Calculated properties

With r²SCAN+rVV10, we obtain for a loss peak (mostly the O-H stretch of hydrogen-bonded OH bonded to Si) in the infrared difference spectrum (after less before, reacting groups only, field normal to the surface, 20 cm-1 line width) of the step O-H* + SiMe3(NEt2) → O-SiMe2(NEt2)* + CH4 on amorphous SiO$_2$ slab bearing 4.1 OH per square nanometer of surface (slab model with a cell area of 1.5 nm²) (remark: not checked against measurements; one small patch, and a learned potential made the glass; the product may have lower forms) an infrared (IR) absorption intensity lost per simulation cell, as for one line of the same height of 12 km/mol. With r²SCAN+rVV10, we obtain for a loss peak (mostly the O-H stretch of OH bonded to Hf) in the infrared difference spectrum (after less before, reacting groups only, field normal to the surface, 20 cm-1 line width) of the step O-H* + O-MoO2Cl* → (O)2MoO2* + HCl (earlier: MoO2Cl2 binds at O-H and loses Cl as HCl) on hydroxylated monoclinic HfO2(-111), with 2.3 terminal OH and 2.3 bridging OH per nm² (1.3 nm² cell) (remark: not checked against measurements; other bonds also changed, which the equation doesn't show; the product may have lower forms) an infrared (IR) absorption intensity lost per simulation cell, as for one line of the same height of 9.7 km/mol. With r²SCAN+rVV10, we obtain for a loss peak (mostly the antisymmetric C-H stretch of CH3 bonded to Sn) in the infrared difference spectrum (after less before, reacting groups only, field normal to the surface, 20 cm-1 line width) of the step O-SnMe3* + H2O → O-SnMe2(OH)* + CH4 (earlier: SnMe4 binds at O-H and loses Me as CH4) on amorphous InGaZnO$_4$ slab bearing 6.9 OH per square nanometer of surface (slab model with a cell area of 1.2 nm²) (remark: not checked against measurements; one small patch, and a learned potential made the glass; the product may have lower forms) an infrared (IR) absorption intensity lost per simulation cell, as for one line of the same height of 5.5 km/mol. Calculations on a loss peak (mostly the Si-H stretch of SiH bonded to three Si) in the infrared difference spectrum (after less before, reacting groups only, field normal to the surface, 20 cm-1 line width) of the step AsH3(g) → AsH2* + H* (at two bonded surface atoms (bare Ge and bare Ge)) on otherwise hydrogen-terminated Si(110) surface (slab model with a cell area of 1.3 nm²) with r²SCAN+rVV10 (remark: not checked against measurements; the product may have lower forms) yield an infrared (IR) absorption intensity lost per simulation cell, as for one line of the same height of 24 km/mol. With r²SCAN+rVV10, we obtain for a loss peak (mostly the N-H stretch of weakly hydrogen-bonded NH bonded to two Si) in the infrared difference spectrum (after less before, reacting groups only, field normal to the surface, 20 cm-1 line width) of the step N-H* + SiHCl3 → N-SiHCl2* + HCl on β-Si3N4(0001) with 6.0 NH2 and 6.0 NH per nm² (1.5 nm² cell) (remark: not checked against measurements; the product may have lower forms) an infrared (IR) absorption intensity lost per simulation cell, as for one line of the same height of 22 km/mol.